Within PBEsol ΔSCF on r²SCAN+rVV10 geometries, an O atom (bonded to H and C; donating an H bond to O) of intact adsorbed HCOOH on bare amorphous InGaZnO4 (coverage 0.86 per nm²) (remark: not checked against measurements; one small patch, and a learned potential made the glass; at best metastable, as a reacted form is lower) is found to have an O 1s core-level shift (CLS) from the O with H and C as bonded neighbors in an isolated HCOOH molecule of -1.07 eV.